Simulation summary

- Hf$_6$WSi (hafnium tungsten silicide) (space group Pm$\bar{3}$): HSE Voigt-Reuss-Hill Poisson ratio ν$_{VRH}$ 0.430, speed of sound (longitudinal, polycrystalline) 3.272 km/s, shear sound speed (polycrystalline) 1.150 km/s, Debye temperature from elastic wave velocities 142.6 K
- HfPd$_2$In intermetallic (space group P4/mmm): HSEsol+SOC density of states N(E) averaged over approximately E$_F$ ± 0.2 eV 0.337 states/eV per atom, average Fermi velocity 5.435 10⁵ m/s
- CaGe$_2$P$_2$ (space group R$\bar{3}$m), ε$_{biax}$ = +0.8% in the (0001) plane: PET-MAD-S 1.6 (machine-learned potential) average volume per atom 20.8 A^3/atom
- Hf$_2$Se$_3$ (hafnium selenide) (space group C2/m): SevenNet-0 (machine-learned potential) lowest ω$_{opt}$(Γ) (< 0 if imaginary) 21.03 cm⁻¹
- PbCl2F3I (space group Cmce), at 0.5 GPa: rVV10 density of states N(E) averaged over approximately E$_F$ ± 0.4 eV 0.411 states/eV per atom
- Br$_4$C$_4$S$_3$ (space group P$\bar{1}$), lattice parameters set to C$_4$Cl$_4$S$_3$ values: HISS+SOC calculated lowest direct band-gap energy E$_{dir}$ 2.848 eV
- Hf$_2$NbS$_5$Te (space group Cm), [100] axis strained uniaxially by -0.5%: r2SCAN+D3(BJ) density of states N(E) averaged over approximately E$_F$ ± 0.2 eV 0.365 states/eV per atom, strain energy per atom 0.262 meV/atom, uniaxial stress (tension positive) -0.651 GPa
- B$_2$GaLuO$_6$ (space group R$\bar{3}$): r²SCAN crystal density 6.068 g/cm3, mean distance to the closest neighbouring atom 1.527 Å, lattice constant a 4.739 Å, cell parameter along the c axis 15.29 Å, mean distance d$_{avg}$ of the 6 nearest atoms from the Lu site 2.247 Å
- ErAuAg$_4$ intermetallic (space group F$\bar{4}$3m): PET-OMat-S (machine-learned potential) (remark: not the ground state) lowest ω$_{opt}$(Γ) (< 0 if imaginary) 11.24 cm⁻¹
- FeCo2Ni (space group I4/mmm): PET-OMat-S (machine-learned potential) lowest ω$_{opt}$(Γ) (< 0 if imaginary) 191.6 cm⁻¹
- AlAs (aluminum arsenide) (space group Cmcm): HSE (remark: doubtful) average Fermi velocity 6.996 10⁵ m/s
- In3BP4 (space group Amm2): WC average volume per atom 22.0 A^3/atom